First-principles data

When a neutral Mn atom interacting with a neutral Hf atom in vacuum (state: lowest found, energy reference: free atoms) is calculated with scalar-relativistic ωB97M-V (remark: not checked against measurements), the pair interaction energy at an interatomic distance of 0.3 Å is 9916.5 eV, the pair interaction energy at an interatomic distance of 0.35 Å is 6586.3 eV, the pair interaction energy at an interatomic distance of 0.4 Å is 4457.9 eV, the pair interaction energy at an interatomic distance of 0.45 Å is 3088.8 eV, the pair interaction energy at an interatomic distance of 0.5 Å is 2198.4 eV and the pair interaction energy at an interatomic distance of 0.6 Å is 1181.7 eV.
When a neutral Ta atom interacting with a neutral Tl atom in vacuum (state: lowest found, energy reference: free atoms) is calculated with scalar-relativistic LDA (remark: not checked against measurements), the pair interaction energy at an interatomic distance of 0.45 Å is 7772.2 eV, the pair interaction energy at an interatomic distance of 0.5 Å is 5432.2 eV, the pair interaction energy at an interatomic distance of 0.6 Å is 2777.8 eV, the pair interaction energy at an interatomic distance of 0.7 Å is 1536.2 eV, the pair interaction energy at an interatomic distance of 0.8 Å is 888.2 eV and the pair interaction energy at an interatomic distance of 0.9 Å is 531.7 eV.